{"formula": "cubic Na3BaLuSe4 (sodium barium lutetium selenide)", "sg": "P-43m, No. 215", "case": "uniaxial [001] strain of +1.5%", "xc": "PET-MAD-S 1.6 (machine-learned potential)", "E_strained − E_unstrained [meV/atom]": 0.546, "uniaxial stress (+ tensile, − compressive) [GPa]": 0.344}
{"formula": "wurtzite mercuric telluride", "sg": "P6_3mc, No. 186", "case": "+0.75% biaxial strain parallel to (11-20)", "xc": "DFT (LDA)", "E_strained − E_unstrained [meV/atom]": 0.721, "mean in-plane stress σ∥ (positive = tensile) [GPa]": 0.491}
{"formula": "orthorhombic TiNbSi4 (titanium niobium silicide)", "sg": "F222, No. 22", "case": "uniaxial [001] strain of -0.75%", "xc": "DFT-PBEsol", "remark": "doubtful", "E_strained − E_unstrained [meV/atom]": 1.106}
{"formula": "hexagonal InGaS2 (indium gallium sulfide)", "sg": "P-6m2, No. 187", "case": "+3% strain along the [0001] axis, no transverse cell relaxation", "xc": "PBE+D3", "E_strained − E_unstrained [meV/atom]": 2.514, "uniaxial stress (+ tensile, − compressive) [GPa]": 0.953}
{"formula": "bismuth ruthenate pyrochlore", "case": "-0.5% biaxial strain parallel to (001)", "xc": "PET-OMat-S+D3(BJ) (machine-learned potential)", "E_strained − E_unstrained [meV/atom]": 0.540, "mean in-plane stress σ∥ (positive = tensile) [GPa]": -1.426}
{"formula": "orthorhombic CuGaAsBr", "sg": "I2_12_12_1, No. 24", "case": "applied [100]–[010] shear of +3.38%", "xc": "DFT-PBE", "E_strained − E_unstrained [meV/atom]": 2.762}
{"formula": "rhombohedral K4CdP2 (potassium cadmium phosphide)", "sg": "R-3m, No. 166", "case": "+3% strain along the [0001] axis, no transverse cell relaxation", "xc": "MACE-MPA-0 (machine-learned potential)", "E_strained − E_unstrained [meV/atom]": 4.031, "uniaxial stress (+ tensile, − compressive) [GPa]": 1.143}
{"formula": "rhombohedral BTO", "case": "-1.5% strain along the [0001] axis, no transverse cell relaxation", "xc": "rigid-ion Morse (force field)", "remark": "doubtful", "E_strained − E_unstrained [meV/atom]": 3.112, "uniaxial stress (+ tensile, − compressive) [GPa]": -5.250}
{"formula": "orthorhombic In3GaAsSb3", "sg": "Pmm2, No. 25", "case": "applied [100]–[010] shear of +3.6%", "xc": "PET-MAD-S 1.6 (machine-learned potential)", "E_strained − E_unstrained [meV/atom]": 1.994, "shear stress τ [GPa]": 0.566}
{"formula": "monoclinic Cd6S3Se2Te", "sg": "Cm, No. 8", "case": "uniaxial [001] strain of -1.5%", "xc": "DFT-PBEsol", "E_strained − E_unstrained [meV/atom]": 0.803, "uniaxial stress (+ tensile, − compressive) [GPa]": -0.561}
{"formula": "rhombohedral GaScAl2O6 (gallium scandium aluminum oxide)", "sg": "R3, No. 146", "case": "+2% biaxial strain parallel to (0001)", "xc": "DFT-PBEsol", "remark": "doubtful", "E_strained − E_unstrained [meV/atom]": 10.79}
{"formula": "orthorhombic MgZn3O4 (magnesium zinc oxide)", "sg": "Amm2, No. 38", "case": "-2.4% strain along the [010] axis, no transverse cell relaxation", "xc": "rigid-ion Morse (force field)", "E_strained − E_unstrained [meV/atom]": 4.649, "uniaxial stress (+ tensile, − compressive) [GPa]": -5.360}